DFT results

formula  system  functional  remark  DOS at the Fermi level in cation layer 7 [per eV per cation]  DOS at the Fermi level in cation layer 8 [per eV per cation]
short-circuited TaN(111)/Pca2_1-Hf0.5Zr0.5O2(001)/TaN(111) heterostructure with each electrode terminated by its Ta plane  8 cation planes thick, ordered alloy, rock-salt TaN strained to fit the film, abrupt single-domain model, polarization counted from cubic fluorite, with 1/2 O removed and 1/2 N added for each outermost cation at its top interface, polarized toward the top interface, planes counted from the interface that the polarization points away from  r²SCAN+rVV10  not checked against measurements; an electrode reconstructed  0.077  0.32